InGaS3 (space group Cmc21), -2% uniaxial strain along [100] by HSE06+D3(BJ) -> average volume per atom 21 Å³ per atom
Ga3GdO6 (space group R3, no. 146), +1.2% uniaxial strain along [0001] by RS-DDH -> largest single-site spin moment (m_max) 6.842 μ_B